Calculated properties

* SiCl4 adsorbed on chlorinated α-Al2O3(0001), with 5.1 terminal Cl and 5.1 bridging OH per nm², coverage 0.73 per nm², intact: RPBE-D3//r2SCAN+rVV10 (remark: not checked against measurements) electronic adsorption energy ΔE_ads, exothermic negative -0.24 eV
* perovskite BaTiO3 with 5 Ba replaced by Ca in a supercell of 8 formula units, one quasi-random cell, stress-free, space group Pmm2: r2SCAN+rVV10 (remark: not checked against measurements) average bond length at the Ba sites 2.789 Å, shortest Ba–ligand distance 2.626 Å, CN_eff(Ba) 11.1, max. Ba displacement from ideal site 0.12 Å, average bond length at the Ca sites 2.549 Å, shortest Ca–ligand distance 2.375 Å
* O-covered Mo(110) (0.50 ML, threefold sites, 2×1), N atom (bonded to 2 C and Zr, and to 2 Mo of the surface) of intact adsorbed Zr(NMe2)4, adsorption density 0.89 nm⁻²: RPBE ΔSCF on r2SCAN+rVV10 geometries (remark: its lab check passed, but had no case like this; partly dissociated, with a bond stretched by over 18%) N 1s binding energy (referenced to the Fermi level, calibrated to one measured line) 398.50 eV
* NiPdTe (space group Pnma, No. 62), crystal structure from r²SCAN, cell edges b, c, a in order of increasing length: LAK + Boltzmann transport with a constant mean free path (remark: the same calculation in r2SCAN missed its lab check) 295 K ordinary Hall coeff. (low field, B along a, − for electrons, + for holes) -2.95 ×10⁻¹⁰ m³/C, ordinary low-field Hall coefficient RH for B ∥ b at 295 K (negative for electrons) -6.17 ×10⁻¹⁰ m³/C, ordinary Hall resistivity per unit field ρH/B at 295 K for weak B along c (negative for electron-like conduction) 1.01 ×10⁻¹⁰ m³/C, ordinary Hall effect (OHE) coefficient averaged over orientations at 295 K (weak field, negative for electrons) -2.70 ×10⁻¹⁰ m³/C
* w-AlN with 6.25% Hf and 2.08% compensating vacancies on the cation sublattice, (0001) monodomain film, in-plane biaxial strain -3%, a single quasi-random Al44Hf3N48 configuration: r2SCAN (remark: the same calculation in r2SCAN+rVV10 missed its lab check) piezoelectric modulus d33,f of a laterally clamped film along the surface normal 2.54 pm/V
* aqueous-phase reaction of OH⁻ with SiH(SiH3)F-SiH3 (Si cluster model) that breaks the Si-Si bond, 1 M etchant, 3 more waters treated explicitly, associative channel: ωB97M-V/SMD//B3LYP-D4 (remark: this method missed its lab check) electronic energy of the reactant complex relative to the isolated reactants -29.1 kJ mol⁻¹, electronic energy change from the isolated reactants to the first TS (silicon–oxygen bond formation and 2 hydrogen transfers) -27.9 kJ mol⁻¹, relative electronic energy of the first intermediate (adduct, separated reactants = 0) -92.9 kJ mol⁻¹, TS2 electronic energy referenced to the free reactants (Si-Si bond-breaking step) -67.1 kJ mol⁻¹, electronic energy of the second intermediate (bond cleaved, new group on the central atom) relative to the separated reactants -65.8 kJ mol⁻¹, relative electronic energy of TS3 (H transfer, separated reactants set to zero) -57.0 kJ mol⁻¹
* Si, manganese interstitial, charge 0, spin 3/2, about C3v symmetry, nucleus: Si with 4 Si at 2.34 to 2.42 Å and 1 Mn at 2.43 Å, 2.43 Å from the atom with the most spin, mean of 3 alike: HSE06 (remark: the isotropic part lacks core polarization) ²⁹Si principal hyperfine coupling constant (smallest in magnitude) 22.6 MHz, ²⁹Si principal hyperfine coupling constant (intermediate in magnitude) 22.7 MHz, largest-magnitude principal component of A(²⁹Si) 28.6 MHz
* amorphous indium-zinc oxide (1:2 In:Zn), O atom (bonded to 3 In and 2 Zn; 2.98 Å from the defect) at interstitial H (charge -1; as a hydroxyl; nearest metals Zn at 2.4 Å, Zn at 2.5 Å, In at 2.6 Å, In at 2.6 Å and In at 2.8 Å): r2SCAN (remark: such values missed their lab check; a learned potential made the glass; it may ionize in a larger cell; metals trap two of the electrons, and in HSE06 such forms are almost never as stable as charge +1; includes a lasting rearrangement of the glass) ¹⁷O NMR quadrupolar coupling parameter C_Q -2.03 MHz, asymmetry ηQ of the quadrupole coupling tensor 0.37
* rutile GeO2, copper dopant on a germanium site, charge -1, spin 1, about D2h symmetry, nucleus: Cu with 6 O at 1.94 to 1.96 Å, part of the defect and with the most spin: DD-PBE0 on HSE06 geometries spin density integrated over the atom's Voronoi cell 1.145 electrons
* amorphous In-Ga-Zn oxide (In:Ga:Zn = 2:1:1), O atom (bonded to 4 In at 2.15 to 2.47 Å), defect-free, quenched sample 7: HSE06 on r2SCAN geometries (remark: such values missed their lab check; a learned potential made the glass) ¹⁷O NMR quadrupolar coupling parameter C_Q -1.62 MHz
* reduced-density amorphous InGaZnO4 (ρ = 5.53 g cm⁻³), In atom (bonded to 4 O; to 5 O without the defect; 2.47 Å from the defect) at an O vacancy holding one H (charge -1; as H on metal; the missing O was bonded to 1 In, 2 Ga and 1 Zn; nearest metals Ga at 1.8 Å, In at 2.5 Å, Ga at 2.5 Å, Zn at 2.7 Å and Zn at 2.9 Å): r2SCAN (remark: not checked against measurements; a learned potential made the glass; it may ionize in a larger cell; metals trap two of the electrons, and in HSE06 such forms are almost never as stable as charge +1; includes a lasting rearrangement of the glass; without the cell's charged background, about 0.2 eV higher per unit of positive charge; with the core hole its sign may differ) initial-state In 1s core-level binding energy shift relative to the In average in the defect-free film 0.24 eV, initial-state In 1s core-level binding energy shift relative to the same atom in the defect-free structure 0.37 eV
* Al5W (space group P6322, No. 182), stoichiometric composition: r2SCAN + transition-state theory with r2SCAN vibrations (remark: this method missed its lab check on diffusion in compounds; a lower path may exist) Ea(Df.u., ⊥ c, 300 °C) for net transport of whole formula units, non-tracer 4.99 eV, base-10 logarithm of the in-plane (basal) formula-unit diffusion coefficient for net, non-tracer transport, in cm²/s, at 100 °C -65.7, base-10 logarithm of the in-plane (basal) formula-unit diffusion coefficient for net, non-tracer transport, in cm²/s, at 300 °C -42.1, base-10 logarithm of the in-plane (basal) formula-unit diffusion coefficient for net, non-tracer transport, in cm²/s, at 400 °C -35.6, frequency factor for net diffusion of entire formula units perpendicular to the c axis (not tracer diffusion) 60 cm²/s, basal-plane activation volume for net diffusive transport of whole formula units (not tracer diffusion) 0.58 atomic volumes